DFT results

AlGaO2 in Imm2
functional: DFT-PBEsol
remark: doubtful: the cell and its end members may not have kept one structure
alloy formation enthalpy from the Immm parent compounds GaO and AlO: -49.60 meV per atom